With collision theory for hard spheres 5 Å across, we obtain for the metathesis reaction NbBr₅ + Zn(C₂H₅)₂ → Nb(C₂H₅)Br₄ + Zn(C₂H₅)Br in the gas phase (remark: not checked against measurements; no saddle was found, and the real rate may be far lower) a log10 of an upper limit on the rate constant (cm³ molecule⁻¹ s⁻¹) at 100 °C in the high-pressure limit of -9.7, a log10 of an upper limit on the rate constant (cm³ molecule⁻¹ s⁻¹) at 200 °C in the high-pressure limit of -9.6, a log10 of an upper limit on the rate constant (cm³ molecule⁻¹ s⁻¹) at 300 °C in the high-pressure limit of -9.6 and a log10 of an upper limit on the rate constant (cm³ molecule⁻¹ s⁻¹) at 400 °C in the high-pressure limit of -9.5.

With collision-limit rate theory on ωB97M-V//ωB97X-D3(BJ), we obtain for the metathesis reaction AlH(CH₃)₂ + Zn(C₂H₅)₂ → Al(C₂H₅)(CH₃)₂ + ZnH(C₂H₅) in the gas phase (remark: not checked against measurements; no saddle was found, and the real rate may be far lower) a log10 of an upper limit on the rate constant (cm³ molecule⁻¹ s⁻¹) at 100 °C in the high-pressure limit of -9.5, a log10 of an upper limit on the rate constant (cm³ molecule⁻¹ s⁻¹) at 200 °C in the high-pressure limit of -9.4, a log10 of an upper limit on the rate constant (cm³ molecule⁻¹ s⁻¹) at 300 °C in the high-pressure limit of -9.4 and a log10 of an upper limit on the rate constant (cm³ molecule⁻¹ s⁻¹) at 400 °C in the high-pressure limit of -9.3.

With collision-limit rate theory on ωB97M-V//ωB97X-D3(BJ), we obtain for the metathesis reaction ScCl₃ + SiH(CH₃)₃ → ScHCl₂ + SiCl(CH₃)₃ in the gas phase (remark: not checked against measurements; no saddle was found, and the real rate may be far lower) a log10 of an upper limit on the rate constant (cm³ molecule⁻¹ s⁻¹) at 100 °C in the high-pressure limit of -22.7, a log10 of an upper limit on the rate constant (cm³ molecule⁻¹ s⁻¹) at 200 °C in the high-pressure limit of -19.7, a log10 of an upper limit on the rate constant (cm³ molecule⁻¹ s⁻¹) at 300 °C in the high-pressure limit of -17.7 and a log10 of an upper limit on the rate constant (cm³ molecule⁻¹ s⁻¹) at 400 °C in the high-pressure limit of -16.3.

With collision theory for hard spheres 5 Å across, we obtain for the gas-phase reaction MoOF4 + Si(OSiH3)3 → MoOF3 + SiF(OSiH3)3 (second reactant: a molecular model of an E′ centre, which is a threefold Si with an unpaired electron; surface modeled: silica) (remark: not checked against measurements; no saddle was found, and the real rate may be far lower) a log10 of an upper limit on the rate constant (cm³ molecule⁻¹ s⁻¹) at 100 °C in the high-pressure limit of -9.6, a log10 of an upper limit on the rate constant (cm³ molecule⁻¹ s⁻¹) at 200 °C in the high-pressure limit of -9.6, a log10 of an upper limit on the rate constant (cm³ molecule⁻¹ s⁻¹) at 300 °C in the high-pressure limit of -9.5 and a log10 of an upper limit on the rate constant (cm³ molecule⁻¹ s⁻¹) at 400 °C in the high-pressure limit of -9.5.

Calculations on the gas-phase reaction InCl₃ + CH₃OH → In(CH₃O)Cl₂ + HCl with collision-limit rate theory on CCSD(T)//ωB97X-D3(BJ) (remark: the same calculation in ωB97M-V missed its lab check on rates; no saddle was found, and the real rate may be far lower) yield a log10 of an upper limit on the rate constant (cm³ molecule⁻¹ s⁻¹) at 100 °C in the high-pressure limit of -19.7, a log10 of an upper limit on the rate constant (cm³ molecule⁻¹ s⁻¹) at 200 °C in the high-pressure limit of -17.5, a log10 of an upper limit on the rate constant (cm³ molecule⁻¹ s⁻¹) at 300 °C in the high-pressure limit of -16.0 and a log10 of an upper limit on the rate constant (cm³ molecule⁻¹ s⁻¹) at 400 °C in the high-pressure limit of -15.0.

With collision theory for hard spheres 5 Å across, we obtain for the gas-phase reaction RhCl(CO)₂ + HI → RhI(CO)₂ + HCl (remark: not checked against measurements; no saddle was found, and the real rate may be far lower) a log10 of an upper limit on the rate constant (cm³ molecule⁻¹ s⁻¹) at 100 °C in the high-pressure limit of -9.6, a log10 of an upper limit on the rate constant (cm³ molecule⁻¹ s⁻¹) at 200 °C in the high-pressure limit of -9.5, a log10 of an upper limit on the rate constant (cm³ molecule⁻¹ s⁻¹) at 300 °C in the high-pressure limit of -9.5 and a log10 of an upper limit on the rate constant (cm³ molecule⁻¹ s⁻¹) at 400 °C in the high-pressure limit of -9.5.

With collision-limit rate theory on PBE0-D3(BJ)//ωB97X-D3(BJ), we obtain for the gas-phase protolysis ScBr3 + HCl → ScBr2Cl + HBr (remark: the same calculation in ωB97M-V missed its lab check on rates; no saddle was found, and the real rate may be far lower) a log10 of an upper limit on the rate constant (cm³ molecule⁻¹ s⁻¹) at 100 °C in the high-pressure limit of -9.6, a log10 of an upper limit on the rate constant (cm³ molecule⁻¹ s⁻¹) at 200 °C in the high-pressure limit of -9.5, a log10 of an upper limit on the rate constant (cm³ molecule⁻¹ s⁻¹) at 300 °C in the high-pressure limit of -9.5 and a log10 of an upper limit on the rate constant (cm³ molecule⁻¹ s⁻¹) at 400 °C in the high-pressure limit of -9.4.

Calculations on the metathesis reaction ZrF₄ + AlH(CH₃)₂ → ZrHF₃ + Al(CH₃)₂F in the gas phase with collision-limit rate theory on ωB97M-V//ωB97X-D3(BJ) (remark: not checked against measurements; no saddle was found, and the real rate may be far lower; the pair may be trapped as a complex) yield a log10 of an upper limit on the rate constant (cm³ molecule⁻¹ s⁻¹) at 100 °C in the high-pressure limit of -11.9, a log10 of an upper limit on the rate constant (cm³ molecule⁻¹ s⁻¹) at 200 °C in the high-pressure limit of -11.2, a log10 of an upper limit on the rate constant (cm³ molecule⁻¹ s⁻¹) at 300 °C in the high-pressure limit of -10.7 and a log10 of an upper limit on the rate constant (cm³ molecule⁻¹ s⁻¹) at 400 °C in the high-pressure limit of -10.4.